Formula; Space group; Method; Calculated E_gap [eV]; measured
BST50 (BaSrTi2O6); P4mm; r2SCANh; 3.11; Ba0.5Sr0.5TiO3 (alloy, Pm-3m): optical gap = 3.96 eV (film)